Simulation summary

We ran r2SCAN on TiFe₂P₂ (Pnma, #62) and found that its K0 is 220 GPa.
When GdRuOs (Imma) is calculated with r2SCAN, the K0 is 174 GPa.
When Lu2NiSn6 (Cmmm) is calculated with PBE, the K0 is 64 GPa.
When V₂WRe₂ (I4mm, #107) (no spin) is calculated with r2SCAN, the K0 is 305 GPa.
We ran r2SCAN on GdCoSi (P4/nmm, #129) and found that its K0 is 93 GPa.
We ran r²SCAN+rVV10 on Sr₄N₂Cl₅ (Immm, #71) and found that its K0 is 41 GPa.
When ScMgCu (P6̄2m, #189) (no spin) is calculated with r2SCAN, the K0 is 73 GPa.
When Ni₉As (P4/m, #83) is calculated with PBE, the K0 is 190 GPa.
We ran r2SCAN on GdTiMoN₄ (C2/m, #12) and found that its K0 is 205 GPa.
We ran r2SCAN on W4ReAlC6 (R-3m) (no spin) and found that its K0 is 367 GPa.
We ran r2SCAN on TiMo₂C₃ (P6₃/mmc, #194) and found that its K0 is 332 GPa.
We ran r2SCAN on La₄NiSb₂As₂ (P6₃/mmc, #194) and found that its K0 is 71 GPa.
When V₃Mo₂B₆ (Cmmm, #65) is calculated with r2SCAN, the K0 is 305 GPa.
When LiSrLaF6 (P3) is calculated with r²SCAN+rVV10, the K0 is 65 GPa.
We ran r2SCAN on Ti₆Ag₂In (I4/mmm, #139) (no spin) and found that its K0 is 115 GPa.
When YbMgSn (Pnma) is calculated with r2SCAN, the K0 is 47 GPa.
When Rh₂CdPb₂ (P4/mbm, #127) is calculated with r2SCAN, the K0 is 111 GPa.
When Re₃Os₆Pd (Amm2, #38) is calculated with r2SCAN, the K0 is 395 GPa.
When Rb₃AuS₂ (R3̄c, #167) is calculated with r²SCAN+rVV10, the K0 is 22 GPa.
When Sm₂Ni₃Zn (R3̄m, #166) is calculated with PBE, the K0 is 97 GPa.
We ran r2SCAN on LiNiPtGe (Pmmm, #47) and found that its K0 is 154 GPa.
When Pd₄Sn₇Bi (C2/c, #15) is calculated with r2SCAN, the K0 is 89 GPa.
When K₃CuZn₂As₃ (P6̄2m, #189) is calculated with r²SCAN+rVV10, the K0 is 39 GPa.
When Th₃Si₄ (Immm, #71) is calculated with r2SCAN, the K0 is 106 GPa.